Computed values

Task: estimate the hybrid DFT (HSE06) result for Ga replacing As near the interface between pseudomorphic Al0.25Ga0.75As and the GaAs(001) substrate (depth 0.9 Å in GaAs from interface 1, 4 Ga nearest neighbours) (remark: one site in one model; shallow levels aren't counted).
Answer: stable charge state at the VBM of GaAs 1 e and equilibrium charge state with EF at the conduction band edge of GaAs -2 e

Q: What does HISS give for a vacancy on an O site with N incorporated, near the interface of Al2O3 on GaAs(001) with Ga termination (0.1 Å into the amorphous Al2O3 from interface 1, the upper cation-terminated (001) face of GaAs against Al2O3) (remark: one site in one model; shallow levels aren't counted)?
A: The stable charge state at the VBM of GaAs is 0.00 e and the equilibrium charge state with EF at the conduction band edge of GaAs is -1 e.